Calculated properties

amorphous In-Ga-Zn oxide (In:Ga:Zn = 5:1:3), Ga atom (bonded to 4 O; to 5 O without the defect; 3.37 Å from the defect) at interstitial H (charge -1; as a hydroxyl; nearest metals Zn at 2.3 Å, In at 2.6 Å, Ga at 2.8 Å, In at 2.9 Å and Zn at 3.0 Å); r²SCAN (remark: not checked against measurements; a learned potential made the glass; it may ionize in a larger cell; metals trap two of the electrons, and in HSE06 such forms are almost never as stable as charge +1; without the cell's charged background, about 0.2 eV higher per unit of positive charge; with the core hole its sign may differ); initial-state Ga 1s binding-energy shift (relative to its element's mean in the defect-free film): -0.21 eV; initial-state Ga 1s binding-energy shift (relative to the same atom without the defect): 0.06 eV
a-InGaO (In:Ga = 1:5), hydroxyl's O at interstitial H (charge +1); LAK with a full core hole on r2SCAN geometries (remark: such values missed their lab check; a learned potential made the glass; some sites include a lasting rearrangement of the glass); centroid of the O K-edge absorption (over 528 to 548 eV, with 1 eV broadening, calibrated to ZnO's measured peak, mean over the 14 sites where it's bonded to 2 Ga): 539.72 eV; centroid of the O K-edge absorption (over 528 to 548 eV, with 1 eV broadening, calibrated to ZnO's measured peak, mean over the 5 sites where it's bonded to 2 In and 1 Ga): 539.46 eV; centroid of the O K-edge absorption (over 528 to 548 eV, with 1 eV broadening, calibrated to ZnO's measured peak, mean over the 9 sites where it's bonded to 1 In and 1 Ga): 539.66 eV; centroid of the O K-edge absorption (over 528 to 548 eV, with 1 eV broadening, calibrated to ZnO's measured peak, mean over the 4 sites where it's bonded to 1 In and 2 Ga): 539.69 eV; shift of the onset of the O K-edge absorption (relative to the same atom without the defect, mean over 32 sites): 1.79 eV; shift of the onset of the O K-edge absorption (relative to the same atom without the defect, lowest of 32 sites): 0.61 eV
gas-phase reaction CF2C(OH)CHC(CF3)OH → CF2CCHC(CF3)O + H2O; ωB97M-V//PBE0-D3(BJ) (remark: not checked against measurements); reaction enthalpy at 298 K: 117.5 kJ/mol
clean GaAs(111)A-2×2, reaction CCl4(g) → CCl3* + Cl* (dissociative adsorption; CCl3 goes to the As atom and Cl to the Ga atom) at two bonded surface atoms (bare Ga and bare As), 1.66 nm² cell; transition-state theory on rev-vdW-DF2//r2SCAN+rVV10 (remark: r2SCAN+rVV10 missed its lab check on barriers); log10 of the rate of crossing the barrier in s⁻¹ (from the gas at 1 Torr, per free site, 400 °C): 2.2; log10 of the rate of crossing the barrier in s⁻¹ (from the gas at 1 Torr, per free site, 550 °C): 2.3; log10 of the rate of crossing the barrier in s⁻¹ (from the gas at 1 Torr, per free site, 700 °C): 2.4; log10 of the rate constant of crossing the barrier in s⁻¹ (from the adsorbed state, 400 °C): 10.5; log10 of the rate constant of crossing the barrier in s⁻¹ (from the adsorbed state, 550 °C): 10.9; log10 of the rate constant of crossing the barrier in s⁻¹ (from the adsorbed state, 700 °C): 11.2
alpha-Al2O3 (R-3c), S on O's site, charge +1, spin 1/2, about C2 symmetry, nucleus: Al with 5 O at 1.77 to 2.06 Å and 1 S at 2.13 Å, 2.13 Å from the atom with the most spin, mean of 2 alike; PBEsol on HSE06 geometries (remark: this charge is never the stable one); quadrupole coupling eQVzz/h of ²⁷Al: -10.1 MHz; net spin on the atom (in its Voronoi cell): -0.001 electrons
N_O near the a-Al₂O₃/a-In₃GaZn₂O₈ interface, 5.3 Å into the amorphous Al2O3 from interface 1, at a site bonded to 4 Al; TASK (remark: one site in one model; the same calculation in HSE06 missed its lab check); transition level above valence band of amorphous In3GaZn2O8 (+1/0): 0.21 eV; transition level above valence band of amorphous In3GaZn2O8 (0/-1): 1.20 eV
B4 ZnO, Feᵢ diffusion, path: the lowest for long-range travel within one plane, charge +2; HSE (remark: a rival form or path lies close; not checked against measurements); migration volume (positive if pressure raises the barrier): 3.4 Å³
the reaction N2H4* → NH2NH* + H* on Ir(211) precovered with 1.6 hfac per nm², 1.82 nm² cell, hfac: hexafluoroacetylacetonate; rev-vdW-DF2 (remark: this method missed its lab check on clean surfaces' barriers; any barrier to entering the layer is left out); energy of the transition state relative to the gas-phase reactant: -1.76 eV
hydroxylated α-cristobalite SiO₂(101) (single silanols, 4.9 OH/nm²), C atom (in C10H10O3Sc; bonded to H and 2 C; C-C 1.35 to 1.49 Å) of the adsorbed product of the step O-Sc(C5H5)2* + O3 → O-Sc(C5H5)(C5H5O3)* (earlier: ScCp3 binds at O-H and loses Cp as CpH), coverage 0.61 per nm²; r2SCAN+rVV10 (remark: the product may have lower forms); bond length C-H: 1.08 Å; height above the adsorbate-free surface's top heavy atom: 2.9 Å
wurtzite GaN (P63mc), Fe on Ga's site next to interstitial N, charge -1, spin 3/2, about Cs symmetry, nucleus: Ga with 5 N at 1.92 to 2.03 Å, 3.17 Å from the atom with the most spin; PBEsol on HSE06 geometries; quadrupole coupling eQVzz/h of ⁶⁹Ga: 28.3 MHz; net spin on the atom (in its Voronoi cell): 0.004 electrons
amorphous phase of As₂Se₃, reaction Se-Se + H2O → Se-OH + H-Se of one molecule with one Se-Se bond, at one 2.46 Å bond picked for a low transition state, with the attacked Se bonded to 1 As and 1 Se, and the leaving Se to 1 As and 1 Se at an angle of 80° to the bond; transition-state theory on r2SCAN+rVV10 (remark: not checked against measurements; a learned potential made the glass; may be several orders of magnitude too high; no tunnelling or back reaction); log10 of the rate constant in s⁻¹ (once the molecule is beside the bond, 25 °C): -9.6; log10 of the rate per bond in s⁻¹ (in equilibrium with the gas at 1 bar, 25 °C): -13.5
V_O defect in the interface region of a-Y₂O₃ on a-SiO₂, 0.2 Å into the amorphous SiO2 from interface 1, at a site bonded to 2 Si + 1 Y; r²SCAN (remark: one site in one model; a metastable level in HSE06; the same calculation in HSE06 missed its lab check); transition level above valence band of amorphous Y2O3 (+1/0): 0.01 eV